With DFT-r2SCAN, we obtain for FeW2B2 in Immm an absolute value of the spin moment μS at the Fe site (SOC included) of 1.62 Bohr magnetons.